DFT results

## monoclinic ordered W₀.₂₅Mo₀.₇₅ [C2/m]
MACE-MPA-0 (machine-learned potential) results
formation energy from the elements: 0.00 eV/atom

## MgZn2Al2Si3N8 [Pm]
PBEsol results
directional harmonic mean hole mass ⟨1/mh*⟩⁻¹: 0.964 m_0
ΔH_mix relative to Zn₃Al₂Si₃N₈ (Pm) and Mg₃Al₂Si₃N₈ (Pm): 0.920 meV per atom

## monoclinic ordered In₀.₂Ga₀.₈As₀.₆Sb₀.₄ [Cm]
MACE-MPA-0 (machine-learned potential) results
Voigt–Reuss–Hill shear modulus: 25.80 GPa
VRH Young's modulus: 66.17 GPa
maximum zone-centre vibrational frequency of the computational cell: 232.1 cm⁻¹
ΔH_mix relative to In₅As₃Sb₂ (Cm) and Ga₅As₃Sb₂ (Cm): 1.300 meV per atom

## Mg4S3Te [Pm]
r2SCAN results
a: 9.725 Å
length of lattice vector b: 4.173 Å
c lattice constant: 9.897 Å